* cesium strontium chloride (Cm, monoclinic), +1.5% uniaxial strain along [100], other dimensions held: DFT-PBEsol (remark: doubtful) longest Cs bond length in the first coordination shell 4.386 Å